* GeBi2Se2Te2 (R-3m), (10-11)-oriented surface, 10.7-Å-thick slab: optB88-vdW (remark: doubtful) workfunction 4.70 eV
* Zr4Co7Si6 (Im-3m): GGA-PBEsol heat of formation -0.88 eV/atom
* HfSSe (P3m1), neutral Vac_S (site 2 of 3), periodic cell with 36 atoms: LDA (remark: doubtful: the moment doesn't fit the electron count, so bands are partly filled on this k-mesh) net spin magnetisation per cell 1.7 μ_B, largest local spin magnetic moment μ_spin 0.354 μ_B
* RhPt (P4/mmm): MACE-MPA-0 (machine-learned potential) heat of formation -0.02 eV/atom
* GdCl3 (P63/m), (0001)-oriented surface, 6.1-Å-thick slab: MACE-MPA-0 (machine-learned potential) E_surf 0.44 J/m²
* ScVNO (R3m), (11-20)-oriented surface, 6.0-Å-thick slab: GGA-PBEsol (remark: doubtful) mean NN distance 1.968 Å, film thickness measured between the outermost atomic centers 4.644 Å, shortest interatomic distance 1.880 Å
* Si3Ge (P-4m2): GGA-PBE calculated density 3.076 g/cm³, mean NN distance 2.386 Å, average distance between Ge and its 4 nearest neighbours 2.415 Å, average distance between Si and its 4 nearest neighbours 2.390 Å
* ZnSnCTe (R3m), (11-20)-oriented surface, 5.7-Å-thick slab: GGA-PBEsol mean NN distance 2.086 Å, film thickness measured between the outermost atomic centers 4.678 Å, shortest interatomic distance 1.439 Å